First-principles data

Crystal; Space group; Case; Theory; Remark; Result; experiment
polar orthorhombic (Pca21) Hf0.5Zr0.5O2 with Al on 6.25% of the cation sites, compensating vacancies on 1.56% of the O sites and uncompensated vacancies on 1.56% of the O sites; -; stress-free, one quasi-random Hf15Zr15Al2O62 cell; r2SCAN+rVV10; not checked against measurements; "lattice constant a 5.231 Å; lattice constant b 5.013 Å; lattice constant c 5.040 Å"; -
halite-type Al0.75Sc0.25N with gadolinium replacing 12.5% of the host cations; -; zero stress, one Al30Sc12Gd6N48 special quasirandom structure (SQS); DFT (PBEsol); not checked against measurements; lattice constant a 4.327 Å; -
cation-deficient rocksalt AlN with 12.5% Si and 4.17% compensating vacancies on the cation sublattice; -; zero stress, one Al40Si6N48 special quasirandom structure (SQS); DFT (LDA); not checked against measurements; lattice constant a 3.991 Å; -
wurtzite Al0.67Sc0.33N alloyed with B at 12.5% of the cation sites; -; zero stress, one Al26Sc16B6N48 special quasirandom structure (SQS); DFT (PBEsol); not checked against measurements; "lattice constant a 3.245 Å; lattice constant c 4.863 Å"; -
TiO2:Ge (rutile, 6 Ge_Ti in 8 f.u.); -; single SQS, zero stress, space group Imm2, ideal rutile axes with a ≤ b; DFT (LDA); not checked against measurements; "lattice constant a 4.423 Å; lattice constant b 4.423 Å; lattice constant c 2.891 Å; volume per formula unit 28.28 Å³"; -
GaN:In (8.33 cat%), layered hexagonal structure with the layers fixed flat; -; zero stress, one Ga44In4N48 special quasirandom structure (SQS); DFT (LDA); not checked against measurements; "lattice constant a 3.311 Å; lattice constant c 4.710 Å"; -
anatase TiO2 with 1 Ga for Ti and 1 Ta for Ti in 8 formula units; -; lowest arrangement found, stress-free, space group P-42m, the ideal anatase cell's axes a ≤ b; DFT (PBEsol); not checked against measurements; "lattice constant a 3.774 Å; lattice constant b 3.774 Å; lattice constant c 9.717 Å; volume per formula unit 34.60 Å³"; -
wurtzite-type Al0.75Sc0.25N containing 8.33 at.% substitutional phosphorus on an anion basis; -; zero stress, one Al36Sc12P4N44 special quasirandom structure (SQS); DFT (LDA); not checked against measurements; "lattice constant a 3.271 Å; lattice constant c 4.979 Å"; -
ZrO2:Ce (Pca2₁, Ce on 6.25% of cation sites); -; (111) layer biaxially strained by +3%, one Zr30Ce2O64 quasirandom cell, no configurational averaging; DFT (r2SCAN); not checked against measurements; "lattice constant a 5.374 Å; lattice constant b 5.169 Å; lattice constant c 5.170 Å"; -
ZrO2:(Ga,Ta) in the polar Pca2₁ phase, on 3.12% and 3.12% of cation sites respectively; -; zero stress, one Zr30GaTaO64 special quasirandom structure (SQS); DFT (PBEsol); not checked against measurements; "lattice constant a 5.256 Å; lattice constant b 5.039 Å; lattice constant c 5.062 Å"; -
wurtzite Al0.75Sc0.25N with In on 8.33% of the cation sites; -; stress-free, one quasi-random Al32Sc12In4N48 cell; DFT (LDA); not checked against measurements; "lattice constant a 3.229 Å; lattice constant c 5.028 Å"; -
perovskite SrTiO3 with 3 Sr replaced by Ba in a supercell of 4 formula units; -; lowest arrangement found, (111) film clamped to the lattice of SrRuO3, space group Pm, pseudocubic axes a ≤ b ≤ c; DFT (LDA); "not checked against measurements; for one orientation of the dopants"; "lattice constant a 3.894 Å; lattice constant b 3.896 Å; lattice constant c 3.896 Å; volume per formula unit 59.09 Å³; mean bond angle at the anions that join octahedra 176.5 degrees; largest deviation of a cell angle from 90° 0.9 degrees"; -
wurtzite GaN with In on 8.33% of the cation sites; -; (0001) film at +2% biaxial strain, one quasi-random Ga44In4N48 cell; DFT (LDA); not checked against measurements; "lattice constant a 3.245 Å; lattice constant c 5.129 Å"; -
polar orthorhombic HfO2 (space group 29) with cation-site Pr at 12.5% and compensating O vacancies on 3.12% of the O sublattice; -; zero stress, one Hf28Pr4O62 special quasirandom structure (SQS); hybrid DFT (HSE06); "not checked against measurements; the polar phase is strongly distorted"; "lattice constant a 5.256 Å; lattice constant b 5.108 Å; lattice constant c 5.162 Å"; -
a (001) superlattice of rock-salt MgO and BeO; -; 1 and 1 cation planes in turn, stress-free, space group P21, pseudocubic axes a ≤ b; r2SCAN+rVV10; "not checked against measurements; the rock-salt cell is probably only metastable"; "lattice constant a 4.211 Å; lattice constant b 4.217 Å; lattice constant c 4.076 Å; volume per formula unit 18.08 Å³; largest deviation of a cell angle from 90° 2.4 degrees"; -
perovskite SrZrO3 with 4 Sr replaced by Ba in a supercell of 8 formula units; -; one SQS realization, cell and positions fully optimized at 0 GPa, Pmm2, axes apc ≤ bpc ≤ cpc; r2SCAN+rVV10; not checked against measurements; "lattice constant a 4.140 Å; lattice constant b 4.144 Å; lattice constant c 4.165 Å; volume per formula unit 71.45 Å³; mean bond angle at the anions that join octahedra 163.3 degrees"; -
beta-LiPb; Pm-3m; -; DFT (PBEsol); the lattice has imaginary phonons at 295 K in one or more functionals; lattice constant a 3.512 Å; a = 3.529 Å (β, CsCl type, high-temperature form)
polar orthorhombic (space group No. 29) Hf0.5Zr0.5O2 with Sc on 6.25% of cation sites, compensating V_O on 1.56% and uncompensated V_O on 1.56% of O sites; -; zero stress, one Hf15Zr15Sc2O62 special quasirandom structure (SQS); DFT (LDA); not checked against measurements; "lattice constant a 5.190 Å; lattice constant b 4.995 Å; lattice constant c 5.015 Å"; -
polar orthorhombic (Pca21) HfO2 with Ti on 12.5% of the cation sites; -; (001) film at +2% biaxial strain, one quasi-random Hf28Ti4O64 cell; DFT (LDA); not checked against measurements; "lattice constant a 5.259 Å; lattice constant b 5.036 Å; lattice constant c 4.918 Å"; -
layered hexagonal (held flat) Zn0.67Mg0.33O with Sr on 8.33% of the cation sites; -; stress-free, one quasi-random Zn28Mg16Sr4O48 cell; DFT (LDA); not checked against measurements; "lattice constant a 3.467 Å; lattice constant c 4.382 Å"; -
layered hexagonal (held flat) GaN with Dy on 16.7% of the cation sites; -; stress-free, one quasi-random Ga40Dy8N48 cell; DFT (PBEsol); not checked against measurements; "lattice constant a 3.427 Å; lattice constant c 4.741 Å"; -
TiO2 in the anatase structure; -; (001) film clamped to the lattice of SrVO3, space group I41/amd, the ideal anatase cell's axes a ≤ b; DFT (LDA); not checked against measurements; "lattice constant a 3.776 Å; lattice constant b 3.776 Å; lattice constant c 9.332 Å; volume per formula unit 33.27 Å³"; -
random bcc Mo0.833Re0.167 alloy; -; -; DFT (r2SCAN); -; "lattice constant a 3.141 Å; mean Mo-Mo bond length 2.720 Å; mean Mo-Re bond length 2.719 Å; mean Re-Re bond length 2.730 Å"; -
zinc blende Al0.75Sc0.25N with In on 4.17% of the cation sites; -; stress-free, one quasi-random Al34Sc12In2N48 cell; r2SCAN+rVV10; not checked against measurements; lattice constant a 4.514 Å; -
cubic zinc-blende Al0.67Sc0.33N with 2.08% of the cations substituted by Y; -; zero stress, one Al31Sc16YN48 special quasirandom structure (SQS); DFT (LDA); not checked against measurements; lattice constant a 4.513 Å; -
layered hexagonal (held flat) AlN with Hf on 8.33% of the cation sites and C on 8.33% of the anion sites; -; stress-free, one quasi-random Al44Hf4C4N44 cell; DFT (r2SCAN); not checked against measurements; "lattice constant a 3.337 Å; lattice constant c 4.245 Å"; -
wurtzite-structure ZnO; -; cell relaxed to zero stress; DFT (r2SCAN); -; "lattice constant a 3.236 Å; lattice constant c 5.213 Å"; -
rutile-based superlattice of TiO2 and GeO2 layered parallel to the (100) plane; -; 3 + 1 cation layers per period, relaxed at zero stress, P2/m, referred to the ideal rutile unit cell axes; r2SCAN+rVV10; not checked against measurements; "lattice constant a 4.551 Å; lattice constant b 4.545 Å; lattice constant c 2.926 Å; volume per formula unit 30.26 Å³; largest deviation of a cell angle from 90° 0.3 degrees"; -
HfO2:(Y,Nb) in the polar Pca2₁ phase, on 6.25% and 6.25% of cation sites respectively; -; (001) layer biaxially strained by 0%, one Hf28Y2Nb2O64 quasirandom cell, no configurational averaging; DFT (PBEsol); not checked against measurements; "lattice constant a 5.236 Å; lattice constant b 5.029 Å; lattice constant c 5.054 Å"; -
Ti2Ag; No. 139; -; DFT (PBEsol); -; "lattice constant a 2.893 Å; lattice constant c 11.898 Å"; a = 2.95 Å (MoSi2 type (C11b))
wurtzite AlN with La on 16.7% of the cation sites; -; (0001) film at -3% biaxial strain, one quasi-random Al40La8N48 cell; DFT (r2SCAN); not checked against measurements; "lattice constant a 3.153 Å; lattice constant c 5.304 Å"; -
polar orthorhombic ZrO2 (space group 29) with cation-site Ga at 12.5% and compensating O vacancies on 3.12% of the O sublattice; -; (111) layer biaxially strained by +2%, one Zr28Ga4O62 quasirandom cell, no configurational averaging; DFT (r2SCAN); "not checked against measurements; the polar phase is strongly distorted"; "lattice constant a 5.314 Å; lattice constant b 5.069 Å; lattice constant c 5.147 Å"; -